Computed values

[optB88-vdW] 2H-WSSe: directional harmonic mean hole mass ⟨1/mh*⟩⁻¹ = 0.799 mₑ
[GGA-PBEsol] ordered ScAl₀.₅Ga₀.₅O₃ in #8, in the In₂AlGaO₆ lattice: calculated VBM–CBM gap = 2.83 eV
[revPBE] Mo1 Re1 S4 in #187: density of electronic states g(E) within roughly 0.2 eV on either side of the Fermi level = 0.612 states/eV per atom
[optB88-vdW] I3 K6 N1 in #225, in the Tl₆NI₃ lattice: calculated VBM–CBM gap = 0.00 eV
[GGA-PBEsol] Hf2VCN2 in I4mm (remark: not the ground state): formation energy per atom = -1.36 eV/atom
[HSE06@PBE] B3 N2 P1 in #38: calculated VBM–CBM gap = 1.50 eV
[PET-OMat-S (machine-learned potential)] Hf2Ru2VN5 in I4/mmm (remark: without LO-TO splitting): ω_max(Γ) = 622 cm-1
[LDA] ordered Cd₀.₅Zn₀.₅Te in #156, biaxially strained by +3% in the (0001) plane: average volume per atom = 31.6 Å³ per atom
[AM05] Mn1 O3 Sr1 in #221 (remark: not the ground state; doubtful): density of electronic states g(E) within roughly 0.2 eV on either side of the Fermi level = 0.352 states/eV per atom, spin polarization near EF = 97.82 %
[GGA-PBE] As1 Ca6 Cl6 P1 in #123: elastic-constant Debye temperature TD = 358.3 K
[MACE-MPA-0 (machine-learned potential)] PdNiGe in P4/nmm, +3% biaxial strain in the (001) plane, other dimensions held: strain-induced change in total energy = 23.04 meV per atom, direction-averaged in-plane stress σip (positive for tension) = 8.259 GPa
[GFN1-xTB (tight binding)] WMo3S6Se2 in Cm, +3% biaxial strain in the (100) plane (remark: doubtful: it relaxed to a cell whose proportions differ from the given one's by over 8%): directional harmonic mean hole mass ⟨1/mh*⟩⁻¹ = 0.839 mₑ, strain-induced change in total energy = 18.37 meV per atom, direction-averaged in-plane stress σip (positive for tension) = 5.159 GPa
[LDA] C2 Mo1 Nb1 in #25, biaxially strained by -0.5% in the (001) plane: density of electronic states g(E) within roughly 0.2 eV on either side of the Fermi level = 0.613 states/eV per atom, average Fermi velocity = 3.683 10⁵ m/s, strain-induced change in total energy = 1.161 meV per atom, direction-averaged in-plane stress σip (positive for tension) = -3.518 GPa
[TPSS] Br5 Cd1 Cs3 in #140, in the Cs₃ZnBr₅ lattice: calculated VBM–CBM gap = 3.41 eV
[GGA-PBEsol] ordered W₀.₅Mo₀.₅Ge₀.₅Si₁.₅ in #8, biaxially strained by +3% in the (001) plane: density of electronic states g(E) within roughly 0.2 eV on either side of the Fermi level = 0.169 states/eV per atom, strain-induced change in total energy = 35.38 meV per atom, direction-averaged in-plane stress σip (positive for tension) = 12.93 GPa
[r²SCAN] Ag1 Au3 Pd2 in #12, biaxially strained by -0.5% in the (001) plane: calculated VBM–CBM gap = 0.00 eV